According to r2SCAN with HSE06 band edges, a nitrogen-for-sulfur substitution (NS) in ordered BeSe0.5S0.5 [I-42d] (remark: further charges may be stable) has a transition level ε(0/−) measured from the VBM of 0.28 eV and a transition level ε(0/−) measured down from the CBM of 3.42 eV.
At the r2SCAN meta-GGA level, Ba3B6O11F2 [P2_1] shows a minimum B–O interatomic distance of 1.37 Å and a minimum Ba–F interatomic distance of 2.53 Å.
According to HSE06 hybrid DFT, the complex formed by the copper interstitial and a calcium-for-hafnium substitution (Cu_i–Ca_Hf) in monoclinic HfO2 [P2_1/c] (remark: the host may rearrange around Ca_Hf(0)) has a pairing energy (isolated defects minus complex) for Ca_Hf× + Cu_i•• ⇌ (Ca_Hf-Cu_i)•• of 0.35 eV.
According to r2SCAN+rVV10 with HSE06 band edges, C on P's site in BaMg2P2 [P-3m1] (in the growth that favours it most) has a defect formation energy E^f for a mid-gap Fermi level of 2.39 eV.
According to r2SCAN with HSE06 band edges, a lithium-for-zinc substitution (LiZn) in Ruddlesden-Popper Zn2K3F7 (at the defect's most favorable μ limit) (remark: further charges may be stable) has a formation energy (charge 0, Fermi level at VBM) of 0.10 eV and a formation energy (charge -1, Fermi level at VBM) of 1.74 eV.
At the HSE06 hybrid DFT level, the complex formed by an indium-for-tin substitution and an aluminum-for-tin substitution (InSn–AlSn) in rutile SnO2 [P4_2/mnm] (remark: Al_Sn–In_Sn(+2) can rearrange into a lower defect; the host may rearrange around Al_Sn–In_Sn(+2)) shows a pairing energy (isolated defects minus complex) for E_F at the VBM of 0.85 eV.
At the r2SCAN with HSE06 band edges level, interstitial Rb in RbHSO4 [Pc] (in the growth that favours it most) (remark: further charges may be stable) shows a defect formation energy E^f for a mid-gap Fermi level of 2.77 eV.
According to r2SCAN meta-GGA, As on Ge's site next to In on Ge's site in diamond-cubic Ge [Fd-3m] has a lowest energy found at a separation of 4.01 Å relative to the nearest-neighbor pair (charge state 0) of 0.38 eV, a lowest energy found at a separation of 4.71 Å relative to the nearest-neighbor pair (charge state 0) of 0.44 eV and a lowest energy found at a separation of 5.68 Å relative to the nearest-neighbor pair (charge state 0) of 0.46 eV.
According to r2SCAN with HSE06 band edges, a vacant oxygen site (VO) in ZrRhNaO4 [Imma] (Wyckoff site 8h, x = 0, y = 0.05, z = 0.25) (remark: further charges may be stable) has a FWHM at 300 K of the luminescence from hole capture by a centre of charge -1 of 0.55 eV.
At the r2SCAN meta-GGA level, the (010) surface plane of Mn6N [C2/m] (top layer a half layer of Mn2N, then 2 Mn) shows a perpendicular relaxation of the outermost manganese atoms away from the slab's central plane of -0.06 Å and a perpendicular relaxation of the outermost nitrogen atoms away from the slab's central plane of -0.16 Å.
According to r2SCAN meta-GGA, the (001) surface of V2Se [C2/m] (ending in VSe over Se) has a vacuum work function of 3.77 eV.
According to r2SCAN+rVV10, the (110) surface plane of AlBa3O [Pm-3m] (top layer a half layer of Ba, then BaAlO) has a vacuum work function of 2.16 eV.